DFT results

HfZr5C5 [No. 8]; r2SCAN; bulk modulus B0 195 GPa
RbMn4S8 [No. 166]; r2SCAN; bulk modulus B0 25 GPa
MgRhGe [No. 129]; r2SCAN; bulk modulus B0 107 GPa
Ce2ZrO6 [No. 164]; r2SCAN; bulk modulus B0 207 GPa
ordered Ge0.125Si0.875V2O7 [No. 148]; r2SCAN; bulk modulus B0 66 GPa
Th5Ru19P12 [No. 189]; r2SCAN; bulk modulus B0 231 GPa
trigonal platinum dibismuthide [No. 157]; r2SCAN+rVV10; bulk modulus B0 55 GPa
TmPdSn [No. 62]; r2SCAN; bulk modulus B0 106 GPa
Zn2AlO2N [Cmc21]; r2SCAN+rVV10; bulk modulus B0 167 GPa
MgNiSi2O6 [No. 15]; r2SCAN+U; bulk modulus B0 134 GPa
BiSbS3 [No. 62]; r2SCAN+rVV10; bulk modulus B0 34 GPa
NaAu2Zn3 [No. 191]; r2SCAN; bulk modulus B0 78 GPa
BaSn2P2 [No. 166]; r2SCAN+rVV10; bulk modulus B0 49 GPa
Mn16Rh15HgSi16 [Cm]; r2SCAN; bulk modulus B0 151 GPa
LiTl2As [No. 160]; r2SCAN; bulk modulus B0 21 GPa
Ti5Si3B [No. 193]; r2SCAN; bulk modulus B0 160 GPa